Calculations on vanadium substituting for silicon in orthorhombic zinc silicon nitride (Pna21) (1/8 substitution) with BEEF-vdW (remark: doubtful: it includes the strain energy of another functional's geometry) yield a substitutional energy of 1.7 eV. Calculations on indium substituting for selenium (4-fold site) in Bi2Se3O10 (C2/c) (1/6 substitution) with PBEsol yield a substitutional energy of 1.5 eV. Calculations on indium substituting for gallium in chalcopyrite silver gallium ditelluride (1/8 substitution) with PBEsol yield a substitutional energy of 0.1 eV. With LDA, we obtain for ruthenium substituting for silicon in C40 chromium disilicide (1/18 substitution) (remark: doubtful: it includes the strain energy of another functional's geometry) a substitutional energy of 2.3 eV. Calculations on carbon substituting for nitrogen (site 3 of 3) in Al2Ga4N5P (R3) (1/10 substitution) with PBEsol yield a substitutional energy of 3.3 eV. With PBEsol, we obtain for copper substituting for manganese (next to 3 Mn, 12 Ni and 1 Sc) in Ni8Mn3Sc (P3m1) (1/9 substitution) a substitutional energy of 0.1 eV. Calculations on Ge substituting for Ga (site 2 of 2) in In3GaO6 (R-3) (1 in 4) with r2SCAN (remark: doubtful) yield a substitutional energy of 1.5 eV. With PBEsol, we obtain for gold substituting for nickel (next to 4 Co, 2 Fe, 2 Mn and 4 Ni) in Ni4Co2FeMn (P-4m2) (1/16 substitution) a substitutional energy of 0.6 eV. Calculations on lead substituting for tin in SnZn2Ru4Ge (P4/mmm) (1/4 substitution) with HSE06 yield a substitutional energy of 1.5 eV. With r2SCAN, we obtain for indium substituting for magnesium in double perovskite La2MgGeO6 (1/4 substitution) a substitutional energy of 6.1 eV. Calculations on Ge substituting for Sn in Y6NiSn2 (P-62m) (1 in 6) with PET-MAD-S 1.6 (machine-learned potential) yield a substitutional energy of 0.1 eV. With PBEsol, we obtain for S substituting for O in CaZrTeO6 (P312) (1 in 18) a substitutional energy of 2.9 eV. With PET-MAD-S 1.6 (machine-learned potential), we obtain for cadmium substituting for magnesium in Zn3MgCa2 (P63/mmc) (1/6 substitution) a substitutional energy of -0.4 eV. Calculations on lithium substituting for zinc (site 2 of 4) in Zn4BeSe3Te2 (Imm2) (1/12 substitution) with PBEsol yield a substitutional energy of -0.3 eV. With LDA, we obtain for molybdenum substituting for tungsten in W2Ta (I4/mmm) (1/18 substitution) (remark: doubtful: it includes the strain energy of another functional's geometry) a substitutional energy of -0.1 eV. Calculations on P substituting for O in Sr4IrO6 (R-3c) (1 in 24) with r2SCAN yield a substitutional energy of 4.3 eV. Calculations on Bi substituting for Nb in rock-salt NbC (Fm-3m) (1 in 16) with HSE06 yield a substitutional energy of 7.8 eV. With MACE-MPA-0 (machine-learned potential), we obtain for palladium substituting for arsenic in enargite (Cu3AsS4) (1/4 substitution) a substitutional energy of 0.5 eV. Calculations on nickel substituting for platinum in ZnAu2PtSc4 (R-3m) (1/4 substitution) with HSE06 (remark: doubtful: it includes the strain energy of another functional's geometry) yield a substitutional energy of 2.0 eV. Calculations on magnesium substituting for manganese in MnCrAs (P4/nmm) (1/8 substitution) with SevenNet-0 (machine-learned potential) (remark: doubtful) yield a substitutional energy of -0.2 eV. Calculations on scandium substituting for lead in tetragonal lead(II) titanate (1/8 substitution) with r²SCAN+rVV10 yield a substitutional energy of -3.7 eV. With r2SCAN, we obtain for Mo substituting for Nb in Ca2Nb2O7 (Fd-3m) (1 in 8) a substitutional energy of 3.3 eV. Calculations on gold substituting for rhodium in Ga2RhRu (P4/mmm) (1/8 substitution) with r2SCAN yield a substitutional energy of 1.3 eV. Calculations on lead substituting for antimony in Co3La3Sb (P63/m) (1/4 substitution) with HSE06 (remark: doubtful: the cells may be in different spin or electronic states, so their differences needn't come from the stated change) yield a substitutional energy of 1.0 eV. With HSE06, we obtain for Hg substituting for Cd (site 1 of 4) in Mg3Cd4Se2Te5 (P1) (1 in 8) (remark: doubtful: it includes the strain energy of another functional's geometry) a substitutional energy of 0.7 eV. Calculations on gold substituting for germanium in Cu2GeS3 (copper germanium sulphide) (Imm2) (1/5 substitution) with r2SCAN yield a substitutional energy of 1.3 eV. Calculations on gold substituting for lead (site 3 of 5) in CdPb5Se3Te3 (Pmm2) (1/10 substitution) with LDA (remark: doubtful: it includes the strain energy of another functional's geometry) yield a substitutional energy of 1.3 eV. Calculations on silicon substituting for carbon (next to 6 Ti) in Ti2WZr2C5 (R-3m) (1/20 substitution) with HSE06 yield a substitutional energy of 2.8 eV. With HSE06, we obtain for scandium substituting for zirconium in ZrCaP2 (R-3m) (1/7 substitution) (remark: doubtful: it includes the strain energy of another functional's geometry) a substitutional energy of 0.4 eV. Calculations on silicon substituting for aluminum in AlZrHf2 (P4/mmm) (1/8 substitution) with PBEsol yield a substitutional energy of -0.3 eV. Calculations on Ir substituting for Sc (site 1 of 2) in Y3ScO6 (R-3) (1 in 4) with PBEsol yield a substitutional energy of 7.8 eV. With LDA, we obtain for tin substituting for niobium in WC-type niobium(III) nitride (P-6m2) (1/18 substitution) (remark: doubtful: it includes the strain energy of another functional's geometry) a substitutional energy of 5.1 eV.